[ωB97M-V//ωB97X-D3(BJ)] SeH(hmds)(g) → SeH(g) + hmds(g), hmds: bis(trimethylsilyl)amido (remark: not checked against measurements): bond dissociation energy at 0 K = 2.52 eV
[r2SCAN+rVV10] polar orthorhombic HfO2 (No. 29) with Y on 12.5% of cation sites, filling adjacent cation planes perpendicular to the b axis one after another, and compensating vacancies on 3.12% of O sites, relaxed lattice, Hf28Y4O62 simulation cell: lattice constant a = 5.232 Å, lattice constant b = 5.068 Å, lattice constant c = 5.089 Å
[B3LYP-D4/C-PCM] second transition state (TS2) on the pathway in which H2PO4⁻ attacks Ti(OH)3-OTi(OH)3 (a cluster representing TiO2) in water and breaks its Ti–O bond, 3 further explicit waters, etchant at 1 mol/L, a path on which the metal first binds the new group; at this point: Ti-O breaks: Ti-O distance (bond to the leaving group) = 2.785 Å, magnitude of the imaginary frequency = 84 cm-1
[HSE06 ΔSCF] SiO2/Si(001) (biaxial strain: 1.5%, compressive), O atom (bonded to 2 Si at 1.65 to 1.66 Å with an angle of 137°; 2.9 Å from the defect's centre; 0.4 Å into the Si from the interface) at a Si vacancy (charge +1; spin moment 1 μB; 2.1 Å into the Si from the interface) in a stack (remark: atoms' shifts narrowly missed their lab check; one small model of the interface; the mean of any spin-split line; includes this model's interface dipole): core-level O 1s binding-energy shift (relative to the mean line inside the amorphous SiO2 without the defect) = -1.14 eV
[B3LYP-D4/C-PCM with 12 explicit outer waters] aqueous [La(C6H4O2)2(H2O)5]⁻, capped square antiprismatic, singlet, ligand bound by 4 phenolic O; ligand, in any protonation state: catecholate: mean bond length from La to the ligand's phenolic O = 2.566 Å, mean bond length from La to water = 2.760 Å, number of hydrogen bonds donated to the outer waters = 8, number of hydrogen bonds accepted from the outer waters = 10
[HSE06 ΔSCF on r2SCAN+rVV10 geometries] Si0.5Ge0.5(100), with OH on each dimer's Si and H on its Ge, on alternate sides of the row, C atom (in C8H25N4Zr; bonded to 3 H and N; one of 8 alike) of reacted Zr(NMe2)4 (turned into C8H25N4Zr (with H from the slab, on O)), coverage 0.82 per nm² (remark: not checked against measurements; one random arrangement of the alloy; other products may be lower): core-level C 1s binding-energy shift (relative to C bonded to 3 H and N in gaseous Zr(NMe2)4, a mean over 8 such atoms) = -0.55 eV
[r2SCAN ΔSCF on r2SCAN+rVV10 geometries] (0001)-oriented wurtzite-phase ZnO, surface-hydroxylated to 5.6 bridging OH groups/nm², surface Zn atom (bonded to 3 O, and to Cl of the adsorbate; 1.3 Å below the adsorbate-free surface's top heavy atom) beside the adsorbed product of the step O-H* + GaCl3 → O-GaCl2* + HCl, θ = 0.92 nm⁻² (remark: its lab check passed, but had no case like this; the slab has an unscreened polarization field; the slab's own field lowers the top's lines by roughly 0.2 eV against the substrate's; the product may have lower forms): core-level Zn 2p3/2 binding-energy shift (relative to the substrate's own line) = 0.66 eV, initial-state part of the Zn 2p3/2 shift (relative to the substrate's own line) = 0.59 eV
[HSE06 on r2SCAN geometries] am-Ga2O3, Ga atom (bonded to 4 O; 3.68 Å from the defect) at an O vacancy (charge +2; the missing O was bonded to 3 Ga; nearest metals Ga at 2.3 Å, Ga at 2.3 Å, Ga at 2.5 Å, Ga at 3.1 Å and Ga at 3.1 Å) (remark: such values missed their lab check; a learned potential made the glass): quadrupole coupling C_Q of ⁷¹Ga = -18.1 MHz
[rev-vdW-DF2] single I-for-Ta substitution 3.3 Å deep in the N-terminated ε-TaN(10-11) slab (remark: this method missed its lab check on pure metals): substitution energy (I taken from gaseous HI minus ½ H2, Ta returned to solid Ta) = 7.25 eV
[rev-vdW-DF2//r2SCAN+rVV10] otherwise H-covered Ge(110), reaction GeCl3* + H* → GeCl2* + HCl(g) (elimination from an adsorbed fragment; the group's Cl leaves with the other site's H) at two bonded surface atoms (Ge-GeCl3 and Ge-H), 1.36 nm² cell (remark: not checked against measurements): reaction energy (to the separated products) = 1.63 eV, reaction energy (to the adsorbed products, before desorption) = 1.43 eV, desorption energy of the gaseous product = 0.20 eV
[LAK on r2SCAN geometries] amorphous phase of In-Ga-Zn-O with 1:3:6 cation stoichiometry, O atom (bonded to 2 In and 2 Zn; 3.24 Å from the defect) at an O vacancy (charge +2; the missing O was bonded to 3 In and 1 Zn; nearest metals Zn at 2.4 Å, In at 2.4 Å, In at 2.5 Å, In at 2.7 Å and In at 2.9 Å) (remark: such values missed their lab check; a learned potential made the glass; includes a lasting rearrangement of the glass): quadrupole coupling C_Q of ¹⁷O = 2.43 MHz
[HSE06 on r2SCAN geometries] amorphous oxide of Ga and Zn in the atomic ratio 1:1, Ga atom (bonded to 4 O; 3.49 Å from the defect) at an O vacancy holding one H (charge +1; as H on metal; the missing O was bonded to 2 Ga and 1 Zn; nearest metals Ga at 1.6 Å, Ga at 2.0 Å, Zn at 2.5 Å, Zn at 3.1 Å and Zn at 3.3 Å) (remark: such values missed their lab check; a learned potential made the glass): quadrupole coupling C_Q of ⁷¹Ga = -13.8 MHz
[RPBE + harmonic transition-state theory on rescaled rev-vdW-DF2 geometries and vibrations] inward migration of atomic fluorine at the (100) surface of rhodium, 1.7 F·nm⁻², most stable surface site → most stable 2.15–4.3 Å subsurface site (remark: not checked against measurements; the saddle leads to a state with a displaced host atom): log10 of the rate constant in s⁻¹ (200 °C) = -44.5, log10 of the rate constant in s⁻¹ (300 °C) = -34.6, log10 of the rate constant in s⁻¹ (400 °C) = -27.7
[HISS] vacant O site near the interface of SiO2 on 4H-SiC (0001) and (000-1), 2.6 Å into a-SiO2 from interface 1, SiO2/4H-SiC(0001) (Si face) (remark: one site in one model; shallow levels aren't counted): stable charge with the Fermi level at the VBM of 4H-SiC = 2 e, stable charge with the Fermi level at the CBM of 4H-SiC = 0.00 e
[TASK on r2SCAN geometries] 4H-SiC (P63mc) with Be on 2.78% of the Si sites (1.3×10²¹ cm⁻³), periodic array of neutral dopants, site beside 4 C (hexagonal), at the undoped r2SCAN lattice, site symmetry 3m, no spin-orbit coupling (remark: not checked against measurements; another form is close in energy, and other methods may prefer it): shift on doping of the lowest level into which the conduction band edge splits (minority spin) = 0.111 eV, spectral weight of the lowest level into which the conduction band edge splits (minority spin) = 89 %, shift on doping of the second-lowest level into which the conduction band edge splits (minority spin) = 0.403 eV, spectral weight of the second-lowest level into which the conduction band edge splits (minority spin) = 10 %
[RPBE] Au (space group Fm-3m), in shear on (111) along [1-10], other stresses relaxed (remark: not checked against measurements; so low a stress is rough, and there may be a later peak): engineering shear strain at the peak stress = 8.8 %